First-principles data

## Ni2Cu in No. 139, (100) facet, 3.7 Å thick
PBE results
density of states within about 0.2 eV of the Fermi energy: 1.237 states/eV per atom
spin polarization near the Fermi level: -73.37 %
largest atomic spin magnetic moment: 0.769 Bohr magnetons

## ordered In0.2Ga0.8Sb in No. 8, substitutional Zn on the Ga site (Zn_Ga) (site 3 of 4), dopant: Zn, 8.33%
PBEsol results
computed highest occupied to lowest unoccupied eigenvalue gap: 0.000 eV